First-principles data

Calculations on BaCrFeO₈P₂ in R3 with DFT-r2SCAN yield a ΔEf of -2.5 eV per atom.